DFT results

At the r2SCAN level, TaV2B6 (#191) shows an absorption of a small sphere in water (400 to 700 nm) of 19 μm²/μm³ and an absorption of a small sphere in water (700 to 1350 nm) of 4.3 μm²/μm³.